r2SCAN meta-GGA run on Y substituting for Cu in amorphous Cu50Ta50, mean over sites (remark: a learned potential made the glass) finished: net Bader charge of Y = 1.31 e, Bader volume of Y = 14.2 Å^3, μ(Y) = 0 Bohr magnetons, distance from Y to its nearest neighbor = 2.59 Å
r2SCAN meta-GGA run on cubic Y2O3 (space group Ia-3), Ge on Y's site next to a vacancy of O, charge -3, on the Y site with 6 O at 2.25 to 2.33 Å, atom: Y with 5 O at 2.26 to 2.33 Å and 1 Ge at 2.81 Å, 2.4 Å from the defect finished: Y Bader charge q (ground state) = 2.06 e, Δq_Bader(Y) relative to the pristine bulk = -0.15 e